{"formula": "LuInB2O6", "sg": "R-3", "xc": "GGA-PBEsol", "formation energy per atom [eV/atom]": -2.61}
{"formula": "hexagonal Sc₂GeTe", "sg": "P6₃/mmc", "xc": "DFT-LDA", "formation energy per atom [eV/atom]": -1.15}
{"formula": "monoclinic LiSe₈", "sg": "C2", "xc": "r²SCAN", "formation energy per atom [eV/atom]": -0.11}
{"formula": "tetragonal Ta₂RhCo", "sg": "P4/mmm", "xc": "HSE", "formation energy per atom [eV/atom]": -0.18}